{"compound": "tetragonal perovskite RuSrO3", "space_group": "I4/mcm, No. 140", "system": "-1% biaxial strain in the (001) plane", "method": "DFT (PBE)", "strain normal to the (001) plane [%]": 0.842}
{"compound": "Fe2Pt3Ni3", "space_group": "P4mm", "system": "+1% biaxial strain in the (001) plane", "method": "DFT (PBEsol)", "strain normal to the (001) plane [%]": -1.306}
{"compound": "SnTiBa2O6", "space_group": "P4/mmm, No. 123", "system": "+1.6% biaxial strain in the (001) plane", "method": "DFT (r2SCAN)", "strain normal to the (001) plane [%]": -1.041}
{"compound": "MnBaSb2", "space_group": "I4/mmm, No. 139", "system": "-0.5% biaxial strain in the (001) plane", "method": "DFT (PBE)", "strain normal to the (001) plane [%]": 0.418}